We ran DFT-r2SCAN on LuHCl (No. 166) (remark: without dispersion, so weakly bound layers or chains may lie too far apart) and found that its lattice constant a (hexagonal axes) is 3.627 Å and its lattice constant c (hexagonal axes) is 27.769 Å.

When rutile-type TiO2 with 1 substitutional Al on the Ti sublattice and 1 interstitial H per 8-formula-unit cell (lowest-energy configuration found, (110) film under -2% biaxial strain, space group P1, ideal rutile axes with a ≤ b) is calculated with DFT-PBEsol (remark: not checked against measurements), the lattice constant a is 4.494 Å, the lattice constant b is 4.654 Å, the lattice constant c is 2.876 Å, the volume per formula unit is 30.04 Å³ and the largest deviation of a cell angle from 90° is 2.8 degrees.

When half-Heusler MgPdSb is calculated with DFT-r2SCAN, the lattice constant a is 6.294 Å. When it is measured, a = 6.283 Å (filled zincblende type).

When w-Al0.67Sc0.33N with Mg at 6.25% of the metal sites and charge-balancing vacancies at 2.08% of the N sites (relaxed lattice parameters and positions (zero stress), one Al29Sc16Mg3N47 SQS, no configurational averaging) is calculated with DFT-r2SCAN (remark: not checked against measurements), the lattice constant a is 3.291 Å and the lattice constant c is 5.002 Å.